Simulation summary

Compound & Case & Method & Remark & Thermochemical reaction threshold ΔE(0 K) [eV] \\
\hline
gas-phase dissociative ionization e⁻ + NiCl2(NCMe) → NiCl2 + MeCN⁺ + 2 e⁻ & NCMe: acetonitrile & B2GP-PLYP-D3(BJ)//ωB97X-D3(BJ) & not checked against measurements & 13.06 \\
the gas-phase ion-pair formation e⁻ + Ge(OH)(hfac) → Ge(hfac)⁺ + OH⁻ + e⁻ & hfac: hexafluoroacetylacetonato & ωB97M-V//ωB97X-D3(BJ) & not checked against measurements & 9.17 \\
reaction GeF₃I(g) + e⁻ → GeF₃(g) + I⁻(g) & - & r2SCAN-D4//ωB97X-D3(BJ) & not checked against measurements & -0.32 \\
the gas-phase dissociative ionization e⁻ + Ir(C5Me5)(C2H4) → Ir(C2H4)⁺ + C5Me5 + 2 e⁻ & - & r2SCAN-D4//ωB97X-D3(BJ) & not checked against measurements & 11.55 \\